Computed values

DFT-HSE06 predicts that CuRh2Pt (I-4m2) has a computed band gap of 0.00 eV.
DFT-PBEsol predicts that Sc₄Se₃STe₂ (C2) (+2% equibiaxial strain in (010)) (remark: without LO-TO splitting) has a maximum zone-center phonon frequency (no LO-TO splitting) of 286 cm-1.
DFT-r2SCAN predicts that AuPtAg₂Ba (I4mm) has a V/N of 23.2 Å^3/atom.
DFT-r2SCAN predicts that CuY3N (Pm-3m) (remark: without LO-TO splitting) has a maximum zone-center phonon frequency (no LO-TO splitting) of 375 cm-1.
DFT-r2SCAN predicts that Cu₄PtAl (F4̄3m) has a mass density of 10.46 g/cm³, an average nearest-neighbor distance ⟨dNN⟩ of 2.508 Å, a lattice parameter a of 6.711 Å and a ⟨dNN⟩ (Al site, 16-fold coordination) of 2.813 Å.
DFT-PBEsol gives Zr₄N₂AsSb (P6̄m2) a formation energy from the elements of -1.39 eV per atom.
DFT-HSE06 gives Hg₂ZnAu₆Pt₃ (Cmm2) an average DOS within approximately ±0.4 eV of the Fermi level of 0.251 states/eV per atom.
r2SCAN+D3(BJ)-ATM gives BaZrSb2O8 (P-3m1) (remark: without LO-TO splitting) a maximum zone-center phonon frequency (no LO-TO splitting) of 930 cm-1.
DFT-r2SCAN gives Al₄CuNi₂ (I4/mmm) (lattice parameters set to Ni₂CuZn₄ values) a total magnetic moment per atom of 0.00 μ_B/atom.
r2SCAN+SOC predicts that Au₂MgCaSi (I4̄m2) has an average DOS within approximately ±0.2 eV of the Fermi level of 0.491 states/eV per atom.
HSE12s gives GaMg₂In₃Pd₆ (Cmmm) an average DOS within approximately ±0.4 eV of the Fermi level of 0.306 states/eV per atom.
DFT-HSE06 gives ZrWSiGe (Pmm2) a computed band gap of 0.00 eV.
MACE-MPA-0 (machine-learned potential) gives Zn₅Cu₃ (Cmmm) a Hill shear modulus of 29.50 GPa, a Young's modulus (Voigt–Reuss–Hill average) of 80.24 GPa, a Poisson's ratio (Voigt–Reuss–Hill average) of 0.360, a longitudinal wave velocity of the polycrystalline aggregate of 4.086 km/s, a transverse elastic wave velocity in the polycrystal of 1.913 km/s and a θD from elastic constants of 270.4 K.
TM predicts that Zr₂Mg₃ (R3̄m) has a V/N of 22.8 Å^3/atom.
DFT-r2SCAN predicts that Al₂TaTi₅C₄ (P3̄m1) has a V/N of 12.8 Å^3/atom.
vdW-DF3-opt1 gives RhSi₂ (I4/mcm) a V/N of 14.1 Å^3/atom.